Simulation summary

(100) LiCdPSe4 surface (I-4), 9.3 Å film | GGA-PBEsol | conduction band minimum below the vacuum level 3.91 eV